First-principles data

## NbPtCu [P-6m2]
HSE results
bulk modulus B: 221 GPa

## rhombohedral In3GaAs3Sb [R3m]
GGA-PBEsol results
bulk modulus B: 55 GPa

## CoCu3Al2 [Cmmm]
GGA-PBEsol results
bulk modulus B: 156 GPa

## trigonal CaLaAuCu [P3m1]
GGA-PBEsol results
bulk modulus B: 58 GPa

## epsilon-Fe2N-type V2C
GGA-PBEsol results
bulk modulus B: 266 GPa

## orthorhombic CaMgTi4O8 [Amm2]
GFN1-xTB (tight binding) results
bulk modulus B: 147 GPa

## trigonal NaInZrF6 [P312]
PET-MAD-S 1.6 (machine-learned potential) results
bulk modulus B: 26 GPa

## rhombohedral Cs3Na3P2 [R-3m]
PET-OMat-S (machine-learned potential) results
bulk modulus B: 11 GPa

## orthorhombic SrLaFe [Cmcm]
GGA-PBEsol results
bulk modulus B: 21 GPa

## orthorhombic PtTiGeSi [Pmn2_1]
MACE-MPA-0 (machine-learned potential) results
bulk modulus B: 135 GPa

## trigonal Mn2CoPt9 [P-3m1]
r²SCAN results
remark: not the ground state
bulk modulus B: 232 GPa

## OsPt5 [Cmmm]
GGA-PBEsol results
bulk modulus B: 307 GPa

## orthorhombic Tl4InP3S3 [Pmm2]
PET-OMat-S (machine-learned potential) results
bulk modulus B: 27 GPa

## Pd3PtAs8 [R-3]
GGA-PBEsol results
bulk modulus B: 135 GPa

## tetragonal Ba2Sr3LaCa6 [I4mm]
PET-OMat-S (machine-learned potential) results
bulk modulus B: 14 GPa

## rhombohedral KCO3 [R-3c]
SevenNet-0 (machine-learned potential) results
bulk modulus B: 18 GPa